Computed values

Formula	Space group	Case	Functional	Calculated bandgap [eV]
RhAsO₄	Cmmm, No. 65	-	PBEsol	0.00
Hf2CoN	Cmcm	-2.4% uniaxial strain along [010]	TM	0.00
YMg₅	P4/mmm, No. 123	-	r2SCAN+SOC	0.00
Si5C3	R3m	-2% uniaxial strain along [0001]	HSE12s	0.00
L10 PtFe	-	3 GPa	r2SCAN	0.00
MoWTaSi₆	Fmm2, No. 42	-	HSE06	0.00
Au₅Ru	Cmmm, No. 65	-	WC	0.00
Zn₂CdO₃	P3m1, No. 156	-	HSE06	1.44
Pb3SnSTe3	R3m	+2% uniaxial strain along [0001]	r2SCAN+rVV10	0.48
Cs2SrMnBr6	Fm-3m	-	evGW0@r2SCAN	5.86
Cd₃MgSeSTe₂	Pm, No. 6	-	r2SCAN	1.23
In₂BNP₂	Cm, No. 8	-2.25% uniaxial deformation along [001]	HSE06	0.56
CsRb2RhF6	R-3	-	HSE06	4.72
Nb₂MoTaTi₂C₆	C2, No. 5	(001) in-plane biaxial strain of -1.5%	HSE06	0.00
AlCuBaSi₂	I4̄m2, No. 119	-0.8% uniaxial deformation along [001]	N12-SX	0.00
Fe4Si3Ge	Im-3m	-	sX-LDA	0.00